| formula | space group | functional | result | measured |
|---|---|---|---|---|
| SrCu2Sb2 | #129 | r2SCAN | Bader volume averaged over Sr sites 19.5 Å³; Bader volume averaged over Cu sites 16.7 Å³; Bader volume averaged over Sb sites 29.6 Å³ | - |
| La3Ir3Si | #12 | r2SCAN | average Bader charge of La 1.43 e; average Bader charge of Ir -1.73 e; average Bader charge of Si 0.89 e | - |
| La3BS6 | #36 | r2SCAN | valence-band separation Ev1 − Ev2 0.10 eV | - |
| Hf4RhGa | #97 | r2SCAN | wavelength of the dip in R(λ) 460 nm; reflectance R(λ_dip) 47 % | - |
| Ba3Au4Bi2 | #12 | r2SCAN+rVV10 | Vzz at the Bi nucleus -58.4 ×10²¹ V/m²; η of the EFG at Bi 0.22; Bi NQCC (absolute value) 596 MHz; highest nuclear quadrupole resonance frequency of bismuth 99.0 MHz | - |
| Np5Ge4 | P63/mcm | r2SCAN | minimum Np–Ge interatomic distance 2.95 Å; nearest-neighbour Np–Np distance 3.01 Å | - |
| Ag8TiS6 | Pna21 | r2SCAN | computed direct band gap 0.95 eV | - |
| BaMgZn4Al2 | #166 | r2SCAN | interband ε2 at 0.5 eV 48; interband ε2 at 0.75 eV 39; interband ε2 at 1 eV 42; interband ε2 at 1.25 eV 38; interband ε2 at 1.5 eV 31; interband ε2 at 2 eV 26 | - |
| MgTaB4 | #71 | r2SCAN | elastic constant C11 616 GPa; elastic constant C12 72.7 GPa; elastic constant C13 86.3 GPa; elastic constant C22 590 GPa; elastic constant C23 98.0 GPa; elastic constant C33 428 GPa | - |
| La3Mg2Ni4 | #12 | r2SCAN | shear modulus μ 15.2 GPa; modulus of elasticity in tension 41.8 GPa; Poisson's ratio 0.38; crystallographic density Dx 6.08 g cm⁻³; hydrostatic bulk modulus 52.2 GPa; universal anisotropy index A^U 3.7 | - |
| La2MgAg3Al4 | #115 | r2SCAN | real relative permittivity (n² − k²) at 633 nm -2.4; dielectric loss factor ε″ at 633 nm wavelength 18 | - |
| RbBaCu2F8 | #82 | r2SCAN | minimum Cu–F interatomic distance 1.78 Å; minimum Ba–F interatomic distance 2.61 Å; minimum Rb–F interatomic distance 2.85 Å | - |
| La3Sn2 | P4/mbm | r2SCAN | E_form -0.8 eV atom⁻¹ | - |
| Na2CuP4O12 | #15 | r2SCAN | spacing between the uppermost valence band and the next one of like spin 0.00 eV; magnitude of the VBM offset between spin channels 0.33 eV | - |
| RbCdSbS3 | #11 | r2SCAN+rVV10 | computed direct band gap 1.92 eV; computed energy gap including spin-orbit interaction 1.80 eV | - |
| Ni2PdSb6 | #162 | r2SCAN | interband ε2 at 0.5 eV 38; interband ε2 at 0.75 eV 46; interband ε2 at 1 eV 47; interband ε2 at 1.25 eV 46; interband ε2 at 1.5 eV 44; interband ε2 at 2 eV 37 | - |
| EuTc(PO4)2 | #12 | r2SCAN | m(Eu) 6.52 μ_B; m(Tc) -1.52 μ_B | - |
| Ag3MnSe4 | #121 | r2SCAN+rVV10 | magnetic polarization J 0.12 T; Fermi-level spin polarization 68 % | - |
| Cu8ZnAl4 | Pmm2 | r2SCAN | σ_abs/V for a small spherical nanoparticle in water at λ = 400–700 nm 14 μm²/μm³; σ_abs/V for a small spherical nanoparticle in water at λ = 700–1350 nm 3.5 μm²/μm³ | - |
| MnCoP2 | #11 | r2SCAN | partial DOS of Mn 3d states at EF per eV and Mn atom 0.81; partial DOS of Co 3d states at EF per eV and Co atom 0.56; partial DOS of P 3p states at EF per eV and P atom 0.13 | - |
| CsUOsO6 | #74 | r2SCAN | hole eff. mass (a direction) 0.39 m0; mh* along c 5.0 m0; hole effective mass along the b axis 9.0 m0 | - |
| Zr3TiS8 | #166 | r2SCAN+rVV10 | m*_DOS (electrons) 0.76 m0; conduction band effective density of states Nc at 300 K 1.7e+19 cm^-3; energy separation to the next conduction band 0.06 eV; effective hole mass 0.83 m0; effective hole mass for density of states calculations 3.0 m0; effective density of states at the valence band edge at 300 K 1.3e+20 cm^-3 | - |
| silver indium sulfide | #166 | r2SCAN | K0 76 GPa | AgInS2 (chalcopyrite, I-42d): bulk modulus = 54.1 GPa |
| Y2RhGa | #11 | r2SCAN | Bader volume averaged over Y sites 16.9 Å³; Bader volume averaged over Rh sites 29.8 Å³; Bader volume averaged over Ga sites 26.4 Å³ | - |